Computed values

At the HSE06 level, LaY3O8 (Cm, #8) shows a crystal density of 5.517 g/cc, a mean NN distance of 1.975 Å, a lattice parameter a of 7.055 Å, a unit-cell parameter b of 8.396 Å, a lattice constant c of 5.701 Å and a β (conventional cell) of 108.0 deg. At the GGA-PBEsol level, HgZn4SSe4 (R3m, #160) (+0.5% biaxial strain in the (10-10) plane) shows an E(ε) − E(0) of 0.380 meV atom⁻¹ and a mean in-plane stress σ∥ (positive = tensile) of 0.531 GPa. According to BEEF-vdW, CaMgScWO6 (Cm) has a mean atomic volume of 12 Å³/atom. At the MACE-MPA-0 (machine-learned potential) level, Ca3TaN3 (Cmcm, #63) shows a bulk modulus B of 80 GPa. At the HSE06+D3(BJ) level, HfZrS2Te2 (Cm) (+2% biaxial strain in the (100) plane, other dimensions held) shows a calculated minimum direct band gap of 0.835 eV, an E(ε) − E(0) of 7.742 meV atom⁻¹ and a mean in-plane stress σ∥ (positive = tensile) of 2.417 GPa. According to GGA-PBEsol, LaLu3S4F4 (Imm2, #44) has a bulk modulus B of 107 GPa. According to r²SCAN, HgPb2ZnTe4 (C2/m, #12) (remark: without LO-TO splitting) has a highest Γ-point phonon frequency of 139 cm⁻¹. According to PET-MAD-S 1.6 (machine-learned potential), NaIF2 (P63/mmc, #194) has a mean atomic volume of 20 Å³/atom. At the GGA-PBEsol level, MoNi4 (I4/m) (+1.5% biaxial strain in the (001) plane) (remark: without LO-TO splitting) shows a highest Γ-point phonon frequency of 259 cm⁻¹. At the PBEsol+D3(BJ) level, Ca6InGaO2 (Fm-3m, #225) shows a calculated bandgap energy of 0.0 eV. According to SevenNet-0 (machine-learned potential), SrCu2SiS4 (I-42m) (+1.2% biaxial strain in the (001) plane) has an E(ε) − E(0) of 1.187 meV atom⁻¹ and a mean in-plane stress σ∥ (positive = tensile) of 0.817 GPa. According to r²SCAN, In5P4Sb (R3m) has a lowest q = 0 optical phonon frequency ν_opt (minus sign if imaginary) of 30.46 cm⁻¹.